Compound & Symmetry & Method & Result & experiment \\
\hline
Ca2NiAg & P2/m & DFT-r2SCAN & ρ_calc 3.99 g/cc; formation energy ΔEcp relative to the most competing phases 43 meV per atom; cohesive energy 3.09 eV atom⁻¹; electronic density of states at the Fermi level N(EF) 0.60 per eV per atom & - \\
NiSiN2 & P42/mmc & DFT-r2SCAN & ρ_calc 5.04 g/cc; cohesive energy 5.46 eV atom⁻¹ & - \\
Li3Mn8Ga5 & Pm-3m & DFT-r2SCAN & ρ_calc 5.79 g/cc; formation energy ΔEcp relative to the most competing phases 64 meV per atom; cohesive energy 2.97 eV atom⁻¹; electronic density of states at the Fermi level N(EF) 0.28 per eV per atom & - \\
AlAg₅S₄ & P2₁ & r²SCAN+rVV10 & ρ_calc 5.86 g/cc; formation energy ΔEcp relative to the most competing phases 25 meV per atom; cohesive energy 3.59 eV atom⁻¹ & - \\
RuIn₂SrO₆ & R3 & DFT-r2SCAN & ρ_calc 6.83 g/cc; formation energy ΔEcp relative to the most competing phases 43 meV per atom; cohesive energy 4.90 eV atom⁻¹; electronic density of states at the Fermi level N(EF) 0.14 per eV per atom & - \\
Mo₂WN₃ & P6̄2m & DFT-r2SCAN & ρ_calc 11.43 g/cc; formation energy ΔEcp relative to the most competing phases 194 meV per atom; cohesive energy 5.94 eV atom⁻¹; electronic density of states at the Fermi level N(EF) 0.51 per eV per atom & - \\
Cu4(SO4)Te & P1 & r²SCAN+rVV10 & ρ_calc 5.93 g/cc; formation energy ΔEcp relative to the most competing phases 117 meV per atom; cohesive energy 4.01 eV atom⁻¹; electronic density of states at the Fermi level N(EF) 0.12 per eV per atom & - \\
PdFe₅ & Cmmm & DFT-r2SCAN & ρ_calc 8.55 g/cc; formation energy ΔEcp relative to the most competing phases 24 meV per atom; cohesive energy 4.59 eV atom⁻¹; electronic density of states at the Fermi level N(EF) 0.54 per eV per atom & - \\
SnHfMg₂O₆ & R3 & r²SCAN+U+rVV10 & ρ_calc 6.50 g/cc & - \\
InPd₃As₃ & Pmn2₁ & r²SCAN+rVV10 & ρ_calc 8.67 g/cc; formation energy ΔEcp relative to the most competing phases 46 meV per atom; cohesive energy 3.99 eV atom⁻¹; electronic density of states at the Fermi level N(EF) 0.25 per eV per atom & - \\
NbTa₂LaN₆ & Cm & DFT-r2SCAN & ρ_calc 8.47 g/cc; formation energy ΔEcp relative to the most competing phases 1 meV per atom; cohesive energy 6.85 eV atom⁻¹ & - \\
Mn2Be14Al3 & P-6m2 & DFT-r2SCAN & ρ_calc 3.01 g/cc; cohesive energy 3.81 eV atom⁻¹; electronic density of states at the Fermi level N(EF) 0.20 per eV per atom & - \\
Sn₂Sr & R3̄m & r²SCAN+rVV10 & ρ_calc 5.29 g/cc; formation energy ΔEcp relative to the most competing phases 6 meV per atom; cohesive energy 3.58 eV atom⁻¹; electronic density of states at the Fermi level N(EF) 0.14 per eV per atom & - \\
CoSiTe4 & P2/m & r²SCAN+rVV10 & ρ_calc 6.62 g/cc; formation energy ΔEcp relative to the most competing phases 221 meV per atom; cohesive energy 3.25 eV atom⁻¹; electronic density of states at the Fermi level N(EF) 0.31 per eV per atom & - \\
Be₃P₂ & P4̄2₁m & SCAN & ρ_calc 2.33 g/cc & Be3P2 (α, Ia-3): density 2.25 g/cm³ \\
Co₃NiS₄ & R3m & r²SCAN+rVV10 & ρ_calc 5.78 g/cc; cohesive energy 4.44 eV atom⁻¹; electronic density of states at the Fermi level N(EF) 0.535 per eV per atom & - \\
ZrOSe & P4/nmm & r²SCAN+rVV10 & ρ_calc 6.06 g/cc; formation energy ΔEcp relative to the most competing phases 9 meV per atom; cohesive energy 6.52 eV atom⁻¹ & - \\
Sn₃HfO₅ & P2₁/c & r²SCAN+rVV10 & ρ_calc 7.44 g/cc; formation energy ΔEcp relative to the most competing phases 45 meV per atom; cohesive energy 5.70 eV atom⁻¹ & - \\
Ti₆Fe₁₇O₃₂ & P1 & r²SCAN+U & ρ_calc 4.68 g/cc; formation energy ΔEcp relative to the most competing phases 62 meV per atom & - \\
NbNiYO₅ & Imm2 & r²SCAN+U & ρ_calc 4.53 g/cc; formation energy ΔEcp relative to the most competing phases 332 meV per atom & - \\
rock-salt BaTe & Fm-3m & r²SCAN+rVV10 & ρ_calc 5.08 g/cc; formation energy ΔEcp relative to the most competing phases -314 meV per atom; cohesive energy 4.46 eV atom⁻¹ & density 5.13 g/cm³ (298 K), cohesive energy 707 kJ/mol (heats of formation) \\
Hf₃B & P4₂/n & DFT-r2SCAN & ρ_calc 13.06 g/cc; formation energy ΔEcp relative to the most competing phases 161 meV per atom; cohesive energy 6.56 eV atom⁻¹; electronic density of states at the Fermi level N(EF) 0.72 per eV per atom & - \\
NbCo₂BaN₃ & P2₁/m & DFT-HSE06 & ρ_calc 6.56 g/cc & - \\
Ba₅C₂F₂ & R3̄m & DFT-r2SCAN & ρ_calc 3.75 g/cc; cohesive energy 4.33 eV atom⁻¹; electronic density of states at the Fermi level N(EF) 0.93 per eV per atom & - \\
WSc₃O₆ & R32 & r²SCAN+U & ρ_calc 5.84 g/cc; formation energy ΔEcp relative to the most competing phases 110 meV per atom & - \\
HgAgCaNaAs₂ & P2₁/m & DFT-PBEsol & ρ_calc 6.67 g/cc; formation energy ΔEcp relative to the most competing phases 27 meV per atom; electronic density of states at the Fermi level N(EF) 0.02 per eV per atom & - \\
Cd₃TeO₅ & P1̄ & r²SCAN+rVV10 & ρ_calc 7.06 g/cc; formation energy ΔEcp relative to the most competing phases 89 meV per atom; cohesive energy 3.53 eV atom⁻¹ & - \\
FeCoSr₄N₄ & P2₁/m & DFT-r2SCAN & ρ_calc 4.80 g/cc; formation energy ΔEcp relative to the most competing phases 51 meV per atom; cohesive energy 4.26 eV atom⁻¹ & - \\
Hf2TiO5 & Pca21 & r²SCAN+U & ρ_calc 8.58 g/cc; formation energy ΔEcp relative to the most competing phases 62 meV per atom & - \\
BF₃ & P6₃/m & r²SCAN+rVV10 & ρ_calc 2.34 g/cc; formation energy ΔEcp relative to the most competing phases 7 meV per atom; cohesive energy 5.21 eV atom⁻¹ & BF3 (phase not stated): density 1.87 g/cm³ (143 K, solid, relative density) \\
Sb₂S & R3̄m & r²SCAN+rVV10 & ρ_calc 4.31 g/cc; formation energy ΔEcp relative to the most competing phases 504 meV per atom; cohesive energy 2.54 eV atom⁻¹; electronic density of states at the Fermi level N(EF) 0.07 per eV per atom & - \\
Ag₃Co₃Sb₄ & P3 & r²SCAN+rVV10 & ρ_calc 9.15 g/cc; formation energy ΔEcp relative to the most competing phases 110 meV per atom; cohesive energy 3.54 eV atom⁻¹; electronic density of states at the Fermi level N(EF) 0.45 per eV per atom & - \\